Within HSE06 hybrid DFT, tin-site yttrium in rutile tin dioxide (P42/mnm) (most favourable atomic arrangement for each defect charge) (remark: the supercell may bias an open shell's anisotropy; not checked against measurements) is found to have a lowest principal elastic dipole moment at charge 0 (positive sign: defect expands the lattice) of 12.1 eV, a middle principal value of the elastic dipole tensor Pij at q = 0 (positive = expands the crystal) of 14.1 eV and a largest principal value of the elastic dipole tensor in charge state 0 (positive for lattice expansion) of 17.2 eV.
The indium interstitial in zinc oxide (at the lowest point of the migration energy curve) was studied in HSE06 hybrid DFT (remark: depends on the cell's size; not checked against measurements), where its lowest principal value of the elastic dipole tensor for q = +3, EF = E_VBM (positive = expansive) equals 19.3 eV, its elastic dipole P_mid (intermediate eigenvalue, positive for outward expansion of the crystal), charge +3, EF = VBM equals 24.0 eV and its highest principal component of the elastic dipole tensor, P_max (charge state +3, Fermi level at the valence band maximum, positive for expansion of the host) equals 26.1 eV.
Indium-site osmium in bixbyite indium oxide (Ia-3) (most favourable atomic arrangement for each defect charge) was studied in HSE06 hybrid DFT (remark: the supercell may bias an open shell's anisotropy; not checked against measurements), where its lowest principal value of the elastic dipole tensor for q = +2, EF = E_VBM (positive = expansive) equals -4.8 eV, its elastic dipole P_mid (intermediate eigenvalue, positive for outward expansion of the crystal), charge +2, EF = VBM equals -4.8 eV and its highest principal component of the elastic dipole tensor, P_max (charge state +2, Fermi level at the valence band maximum, positive for expansion of the host) equals -0.9 eV.
Within r2SCAN meta-GGA, gallium-site manganese in CuAu-I ordered InGaAs2 (alloy with ordered site occupancies, energetically preferred defect structure taken separately for each charge) (remark: not checked against measurements) is found to have a lowest principal value of the elastic dipole tensor for q = -1, EF = E_VBM (positive = expansive) of 0.8 eV, an elastic dipole P_mid (intermediate eigenvalue, positive for outward expansion of the crystal), charge -1, EF = VBM of 0.8 eV and a highest principal component of the elastic dipole tensor, P_max (charge state -1, Fermi level at the valence band maximum, positive for expansion of the host) of 2.1 eV.
F on O's site next to F on O's site in α-Al2O3 (R-3c) (in its lowest form at each charge) was studied in r2SCAN meta-GGA (remark: the pair may not be bound; not checked against measurements), where its lowest principal value of the elastic dipole tensor for q = +2, EF = E_VBM (positive = expansive) equals -0.7 eV, its elastic dipole P_mid (intermediate eigenvalue, positive for outward expansion of the crystal), charge +2, EF = VBM equals 2.2 eV and its highest principal component of the elastic dipole tensor, P_max (charge state +2, Fermi level at the valence band maximum, positive for expansion of the host) equals 18.0 eV.
Co on La's site in hexagonal La2O3 (P-3m1) (in its lowest form at each charge) was studied in HSE06 hybrid DFT (remark: the supercell may bias an open shell's anisotropy; not checked against measurements), where its lowest principal value of the elastic dipole tensor for q = -1, EF = E_VBM (positive = expansive) equals -4.1 eV, its elastic dipole P_mid (intermediate eigenvalue, positive for outward expansion of the crystal), charge -1, EF = VBM equals -3.9 eV and its highest principal component of the elastic dipole tensor, P_max (charge state -1, Fermi level at the valence band maximum, positive for expansion of the host) equals 1.5 eV.
Carbon-site aluminum in 4H-silicon carbide (most favourable atomic arrangement for each defect charge) was studied in DD-r2SCAN (remark: the same atoms are lower as another defect; the spin is unsure; not checked against measurements), where its lowest principal value of the elastic dipole tensor for q = +1, EF = E_VBM (positive = expansive) equals 22.0 eV, its elastic dipole P_mid (intermediate eigenvalue, positive for outward expansion of the crystal), charge +1, EF = VBM equals 22.0 eV and its highest principal component of the elastic dipole tensor, P_max (charge state +1, Fermi level at the valence band maximum, positive for expansion of the host) equals 30.7 eV.
Tc on Ga's site in beta-Ga2O3 (C2/m) (in its lowest form at each charge) was studied in DD-r2SCAN (remark: the supercell may bias an open shell's anisotropy; not checked against measurements), where its lowest principal value of the elastic dipole tensor for q = +2, EF = E_VBM (positive = expansive) equals 2.0 eV, its elastic dipole P_mid (intermediate eigenvalue, positive for outward expansion of the crystal), charge +2, EF = VBM equals 4.5 eV and its highest principal component of the elastic dipole tensor, P_max (charge state +2, Fermi level at the valence band maximum, positive for expansion of the host) equals 7.6 eV.
The hafnium interstitial in silicon (most favourable atomic arrangement for each defect charge) was studied in DD-r2SCAN (remark: the spin is unsure), where its lowest principal elastic dipole moment at charge 0 (positive sign: defect expands the lattice) equals 6.8 eV, its middle principal value of the elastic dipole tensor Pij at q = 0 (positive = expands the crystal) equals 7.1 eV and its largest principal value of the elastic dipole tensor in charge state 0 (positive for lattice expansion) equals 7.1 eV.
The calcium interstitial in gallium nitride (at the lowest point of the migration energy curve) was studied in r2SCAN meta-GGA (remark: not checked against measurements), where its lowest principal value of the elastic dipole tensor for q = +2, EF = E_VBM (positive = expansive) equals 17.5 eV, its elastic dipole P_mid (intermediate eigenvalue, positive for outward expansion of the crystal), charge +2, EF = VBM equals 28.6 eV and its highest principal component of the elastic dipole tensor, P_max (charge state +2, Fermi level at the valence band maximum, positive for expansion of the host) equals 28.6 eV.
Within HSE06 hybrid DFT, an oxygen–silicon defect pair (O_i–Si_Hf) in monoclinic HZO (Pc) (alloy with ordered site occupancies, energetically preferred defect structure taken separately for each charge) (remark: not checked against measurements) is found to have a lowest principal value of the elastic dipole tensor for q = -2, EF = E_VBM (positive = expansive) of -1.4 eV, an elastic dipole P_mid (intermediate eigenvalue, positive for outward expansion of the crystal), charge -2, EF = VBM of 6.1 eV and a highest principal component of the elastic dipole tensor, P_max (charge state -2, Fermi level at the valence band maximum, positive for expansion of the host) of 26.3 eV.
Oxygen-site chlorine in m-zirconia (most favourable atomic arrangement for each defect charge) was studied in r2SCAN meta-GGA (remark: the supercell may bias an open shell's anisotropy; not checked against measurements), where its lowest principal elastic dipole moment at charge 0 (positive sign: defect expands the lattice) equals 0.7 eV, its middle principal value of the elastic dipole tensor Pij at q = 0 (positive = expands the crystal) equals 5.7 eV and its largest principal value of the elastic dipole tensor in charge state 0 (positive for lattice expansion) equals 20.0 eV.
Within DD-r2SCAN, the hydrogen interstitial in rutile germanium dioxide (most favourable atomic arrangement for each defect charge) (remark: not checked against measurements) is found to have a lowest principal value of the elastic dipole tensor for q = +1, EF = E_VBM (positive = expansive) of -1.5 eV, an elastic dipole P_mid (intermediate eigenvalue, positive for outward expansion of the crystal), charge +1, EF = VBM of 4.3 eV and a highest principal component of the elastic dipole tensor, P_max (charge state +1, Fermi level at the valence band maximum, positive for expansion of the host) of 11.6 eV.
Nickel-site copper in MnP-type nickel monosilicide was studied in r2SCAN meta-GGA (remark: not checked against measurements), where its lowest principal value of the force dipole tensor (positive when it dilates the crystal) equals 1.6 eV, its second-largest principal component of the elastic dipole tensor (positive if the defect expands the lattice) equals 3.3 eV and its highest principal component of the elastic dipole tensor, P_max (positive for expansion of the host) equals 3.7 eV.
Within r2SCAN meta-GGA, a phosphorus–phosphorus defect pair (P_Si–P_Ge) in zinc-blende SiGe (alloy with ordered site occupancies, energetically preferred defect structure taken separately for each charge) (remark: not checked against measurements) is found to have a lowest principal elastic dipole moment at charge 0 (positive sign: defect expands the lattice) of -7.0 eV, a middle principal value of the elastic dipole tensor Pij at q = 0 (positive = expands the crystal) of -7.0 eV and a largest principal value of the elastic dipole tensor in charge state 0 (positive for lattice expansion) of 11.6 eV.
Hafnium-site manganese in monoclinic hafnium oxide (P21/c) (most favourable atomic arrangement for each defect charge) was studied in HSE06 hybrid DFT (remark: the supercell may bias an open shell's anisotropy; not checked against measurements), where its lowest principal value of the elastic dipole tensor for q = -1, EF = E_VBM (positive = expansive) equals -6.3 eV, its elastic dipole P_mid (intermediate eigenvalue, positive for outward expansion of the crystal), charge -1, EF = VBM equals 0.6 eV and its highest principal component of the elastic dipole tensor, P_max (charge state -1, Fermi level at the valence band maximum, positive for expansion of the host) equals 1.7 eV.